First-principles data

* monoclinic Pd$_8$AuSe$_2$ in Cm: r²SCAN V$_{zz}$ at the Au nucleus 10.7 ×10²¹ V/m², EFG asymmetry parameter η at the Au site 0.21, magnitude of the Au quadrupole coupling constant 141 MHz, frequency of the uppermost Au NQR line 71.2 MHz
* monoclinic Mg$_4$IrAg in C2/m: r²SCAN V$_{zz}$ at the Ir nucleus 11.0 ×10²¹ V/m², EFG asymmetry parameter η at the Ir site 0.69, magnitude of the Ir quadrupole coupling constant 217 MHz, frequency of the uppermost Ir NQR line 117 MHz
* triclinic Rh$_2$Ir$_7$Pt in P$\bar{1}$: r²SCAN EFG asymmetry parameter η at the Rh site 0.51, V$_{zz}$ at the Pt nucleus -1.51 ×10²¹ V/m², EFG asymmetry parameter η at the Pt site 0.95
* BaPd4SbAs2 in P4/mmm: r²SCAN K/G 3.93
* orthorhombic Pu$_2$N$_2$F$_7$ in Cmmm: r2SCAN+rVV10 Pu 6d orbital occupancy per atom 1.0, band center ε_6d − E$_{VBM}$ of occupied Pu states -6.15 eV, Pu 5f orbital occupancy per atom 4.9, band center ε_5f − E$_{VBM}$ of occupied Pu states -1.68 eV, N 2p orbital occupancy per atom 3.0, band center ε_2p − E$_{VBM}$ of occupied N states -6.54 eV
* SrAuZn in P-6m2: r²SCAN magnitude of the Au quadrupole coupling constant 339 MHz, frequency of the uppermost Au NQR line 169 MHz
* tetragonal LaScIr in P4/nmm: r²SCAN V$_{zz}$ at the Ir nucleus 34.3 ×10²¹ V/m², EFG asymmetry parameter η at the Ir site 0.00, magnitude of the Ir quadrupole coupling constant 677 MHz, frequency of the uppermost Ir NQR line 338 MHz
* Sc5AuAl4 in P4/mmm, 197Au Mössbauer spectrum: r²SCAN ΔE$_Q$(Au) -0.48 mm/s, V$_{zz}$ at the Au nucleus -4.50 ×10²¹ V/m², EFG asymmetry parameter η at the Au site 0.00